CdH4P2O4 (C2/c) by DD-r2SCANH with spin-orbit coupling => calculated energy band gap 8.50 eV
KC2O2N5 (P21/c) by r²SCAN => shear modulus μ 7 GPa, Young's modulus of elasticity 19 GPa
Hf2Sn (P63/mmc) by r2SCAN, from the optical spectrum => free-carrier plasma frequency ω_p 2.63 eV
double perovskite MoNiBa2O6 (Fm-3m) by harmonic phonons (r2SCAN+U, with PBEsol+U's Born charges) => minimum Γ-point optical phonon frequency using r2SCAN with a Hubbard U correction (imaginary modes negative) 123 cm^-1, highest zone-centre mode frequency from r²SCAN+U, neglecting LO–TO splitting 778 cm^-1, lowest phonon frequency at cell-doubling wave vectors (r2SCAN+U, negative if imaginary) 83 cm^-1, largest imaginary phonon frequency (r2SCAN+U, reported as negative, 0 if none) 0 cm^-1, highest r2SCAN+U phonon frequency 778 cm^-1, average phonon frequency (r2SCAN+U) 312 cm^-1
Cd5SeS4 (P21), start: r²SCAN, carriers: electrons by G0W0 from r2SCAN, with spin-orbit coupling where it matters, at 300 K => conduction-band density of states mass from G₀W₀ 0.15 m_0
platinum tin oxide (PtSnO4) (I4_1md) by HSE06 => calculated lowest direct bandgap 2.72 eV, density 9.21 g/cm³, decomposition energy (negative if stable) 6 meV/atom
Ba5Sb2O2 (Cc) by r²SCAN => clamped-ion permittivity ε_∞ computed with the r2SCAN functional 6.83
SrMgF4 (Cmc21) by HSE06 => calculated lowest direct bandgap 9.25 eV
barium niobium oxide (Ba2Nb2O7) (Cmcm), gap: own, wavelength: 589, thickness: 500 by r2SCAN with independent particles and r2SCANh's gap => variation of the optical absorption onset with polarisation 0.17 eV, optical absorption coefficient α at 589 nm 0.00 per μm, maximum theoretical power conversion efficiency (PCE) of a solar absorber layer 500 nm thick 0.0 %, high-frequency dielectric constant ε_∞ in the independent-particle approximation 4.56, ν_d 24.2
Sc3Mo4 (R-3m), (11-20) surface by r²SCAN => electron work function 4.18 eV
calcium indium nitride (Ca2InN) (Cmcm), (150)-oriented surface by r²SCAN => γ_surf 0.65 J/m²
LaAu3Ga4 intermetallic (P4/mmm) by r2SCAN+rVV10 => K_0 103 GPa
FeB2O4 (P-1) by r2SCAN+U => phonon mean free path at 50% cumulative lattice thermal conductivity at room temperature (BTE, r2SCAN+U) 25.3 nm, four-phonon scattering fraction for heat-carrying modes at room temperature from the Boltzmann transport equation with r2SCAN+U 7.0 %
Dy5Mg2 intermetallic (I4/mmm) by PBEsol => density 7.38 g/cm³, decomposition energy (negative if stable) 25 meV/atom, density of states at the Fermi energy 1.41 per eV per atom
SrZnBi2 intermetallic (I4/mmm), (105)-oriented surface by PBEsol => electron work function 3.67 eV
Zn2Ge3O8 (P4_332) by r²SCAN => density 5.71 g/cm³, decomposition energy (negative if stable) 5 meV/atom, cohesive energy per atom 4.65 eV atom⁻¹; vs measured: density 5.72 g/cm³ (ordered spinel, X-ray density)